Crystal	Symmetry	System	Functional	Remark	Result
PdCoO₂ delafossite	-	Co-site Ca, 1 out of 7	r2SCAN+rVV10	doubtful	density of states within about 0.4 eV of the Fermi energy 0.351 states/eV per atom
Ti2Ir9Co	P4/mmm	Au substituting for Ir (site 1 of 4), 1 in 36	MACE-MPA-0 (machine-learned potential)	not the ground state	substitution energy 0.9 eV